Crystal; Symmetry; System; Theory; Remark; Result
interstitial O atom just below the stepped (211) surface of iridium; -; adsorbate density 15.1 O nm⁻² (11/cell), lowest-energy subsurface position of the weakest-bound atom for depths down to 2.15 Å, remaining adsorbates on the surface; rev-vdW-DF2; -; "z(O) − z(top atoms of clean surface) -0.31 Å; closest oxygen–iridium contact distance 2.01 Å; r(O···O) to the closest other O in the layer 2.51 Å; net Bader charge of O -0.89 e"
a bilayer of H-WSTe (S-W-Te from the bottom) on H-WSTe (Te-W-S from the bottom) sliding from AbA BcB to AbA CaC stacking; -; sites lettered from the bottom, anions in capitals; optB86b-vdW; "not checked against measurements; sensitive to the choice of valence shells"; "shear DW energy (FK model) 0.984 eV/nm; tensile domain wall energy (Frenkel-Kontorova model) 1.527 eV/nm; tensile domain wall width (Frenkel-Kontorova model) 6.19 nm"
ordered In0.5Al0.5P; P-4m2, tetragonal; lead-on-aluminum substitution (PbAl); DFT (r2SCAN); -; "net atomic charge of Pb from Bader analysis, defect charge state +1 0.78 e; net atomic charge of Pb from Bader analysis, defect charge state 0 0.73 e; net atomic charge of Pb from Bader analysis, defect charge state -1 0.69 e"
tetragonal polymorph of ZrO2 (P42/nmc) with 6.25% of its cation sites taken by Ca and 12.5% by Ta; -; unstressed, disorder represented by a single Zr26Ta4Ca2O64 quasirandom cell; DFT (r2SCAN); "the same calculation in r2SCAN+rVV10 missed its lab check; the tetragonal cell has distorted in this method"; relative energy (polar Pca2_1 phase = 0) 17.4 meV per formula unit
adsorbed CH3CHOH on Ru(0001) with preadsorbed CO at 9.8 per nm²; -; 1.02 nm² of surface per periodic cell; rev-vdW-DF2; includes a transfer of charge that depends on the cell, and is probably overstated; "largest C-H bond length inside the adsorbate 1.11 Å; C–C bond distance in the adsorbate 1.45 Å; r(C–O) within the adsorbate 1.26 Å; r(O–H) within the adsorbate 1.06 Å"
dissociation step *CCF2 → *CF2 + *C on the (100) facet of Rh; -; -; harmonic transition-state theory on rev-vdW-DF2; this method missed its lab check on barriers; "decadic logarithm of the forward rate coefficient in s⁻¹ at 200 °C 3.3; decadic logarithm of the forward rate coefficient in s⁻¹ at 300 °C 5.1; decadic logarithm of the forward rate coefficient in s⁻¹ at 400 °C 6.3; log10 of the site-normalized backward rate constant in s⁻¹ at unit coverages, 300 °C -0.8"
pre-reactive complex in the gas-phase reaction of HfF4 with CH3C(O)OH forming Hf(CH3C(O)O)F3 and HF; -; multiplicity = 1; ωB97X-D3(BJ); -; "r(Hf–F) of the scissile bond 1.99 Å; Mayer bond index of the Hf-F bond that the reaction cleaves 0.73; r(H–O) of the scissile bond 1.00 Å; Mayer bond index of the H-O bond that the reaction cleaves 0.88; Hf–O distance (bond formed in the reaction) 2.27 Å; MBO(Hf–O) for the bond formed during the reaction 0.36"
palladium (111) surface, bare before adsorption, with 11.4 × 10¹⁴ O atoms/cm² adsorbed; -; removal of one surface atom as Pd(g), simulation cell with a 0.79 nm² cross-section parallel to the surface; RPBE//r2SCAN+rVV10; "not checked against measurements; a rebuilt layer, which a real surface needn't reach; an upper bound; its electronic state is in doubt; r2SCAN+rVV10's magnetism here may be an artefact"; removal energy of the most easily removed site found, with surface species providing any ligands 3.19 eV
AlN(0001)-2x2 (clean, with Al adatoms); -; "reaction SiH2Cl2(g) → SiH2Cl* + Cl* (dissociative adsorption; SiH2Cl goes to the Al rest atom and Cl to the Al adatom) at an adatom and the nearest rest atom (bare Al and bare Al), calculated in a cell of 1.00 square nanometers"; r2SCAN+rVV10; its k-points omit Γ, so the gap may be too wide; calculated pre-reaction bandgap of the thin slab with surface states included 1.51 eV
a free-standing (101) film of 8 cation layers cut from non-polar orthorhombic (Pbcn) Hf0.5Zr0.5O2; -; indexed on a 4.9 × 5.7 × 5.2 Å cell, Hf and Zr in alternate planes, with 3 H2O taken up on each face per 41 Å² cell; r2SCAN+rVV10; not checked against measurements; "cation Bader charge averaged over cation layer 1 on both sides (layer 1 = outermost) 2.69 e; cation Bader charge averaged over cation layer 2 on both sides (layer 1 = outermost) 2.69 e; cation Bader charge averaged over cation layer 3 on both sides (layer 1 = outermost) 2.68 e; cation Bader charge averaged over cation layer 4 on both sides (layer 1 = outermost) 2.68 e"
α-cristobalite SiO2(101) with 4.9 single silanols per nm²; -; "band of the C-C stretch of CH bonded to two C and Ru (mixed with the bend of CH bonded to two C and Ru; the higher in wavenumber of 2 such; 2 modes per cell) at the reacting site after the step O-H* + RuCpEt(CO)2 → O-Ru(C5H5)(CO)2* + C2H6, 1.6 nm² cell"; r2SCAN+rVV10; "not checked against measurements; the product may have lower forms"; IR intensity per cell with the field normal to the surface 0.5 km/mol
ordered AlSb0.125As0.875; F-43m, cubic; nitrogen-on-antimony substitution (NSb), ordered phase of the alloy, optimal growth conditions for incorporation, chemical potentials of -2.71 eV (N) and 0 eV (Sb) relative to their elemental references; r2SCAN with HSE06 band edges; "the defect may not keep this charge in a larger cell; not checked against measurements"; formation energy at the VBM for charge state -1 3.94 eV